Crystal	Symmetry	Case	Method	Remark	Result
aluminum rhodium vanadium oxide (AlRh2V3O12)	C2/m, #12	-	r²SCAN	-	net moment 0.00 μB/atom
barium platinum phosphide (BaPtP)	P2_13, #198	(110) slab	r²SCAN	-	surface energy 0.70 J/m2
TbCoSn2	Cmcm	-	r²SCAN	-	volume 21.9 Å³/atom
Cd(BF4)I	C2, #5	-	vdW-DF-cx	-	density 3.87 g/cm³
WSI	F-43m, #216	-	HSE06+D3	-	computed least direct gap 2.23 eV; density 8.71 g/cm³; energy above competing phases 24 meV/atom
cation-first Si5Ge3-on-GaAs heterojunction at a strain of −1.2%	-	-	LDA	positive if it keeps its carrier in the second material	valence band offset -0.356 eV; conduction band offset 0.363 eV
Zr2TlN	P63/mmc	(10-12) surface	r²SCAN+rVV10	-	surface energy 1.84 J/m2
InP: InP with 1 Si and 2 H added, and 2 In removed, structure c06120	-	-	r²SCAN	-	energy from the start -0.28 eV
tantalum rhodium telluride (TaRhTe4)	Pmn2_1, #31	-	r²SCAN+rVV10	-	density 8.27 g/cm³; energy above competing phases -20 meV/atom; cohesive energy 4.50 eV/atom; states at Fermi level 0.13 per eV per atom
ZnMnO3	R-3	-	r²SCAN+U	-	volume 9.8 Å³/atom
Ga-doped Ge (10^20.29 cm⁻³) grown at 420 °C	-	-	r²SCAN	-	log10 of the holes per cm³ 20.29
barium tantalum nitride (BaTaN2)	R-3m, #166	(10-14) slab	PBE	-	surface energy 0.36 J/m2